First-principles data

trigonal TeS2 (#164) by GW (G₀W₀@HSE06) => calculated lowest direct band-gap energy E_dir 1.008 eV